First-principles data

## Cu replacing W at the (114)[1-10] STGB in C11b WSi$_2$, solute on the W site 2.5 Å away from the interface plane, boundary area of 0.82 nm² per solute atom
r2SCAN results
remark: not checked against measurements
segregation energy from a substitutional site in bulk WSi2 (negative if bound): -0.68 eV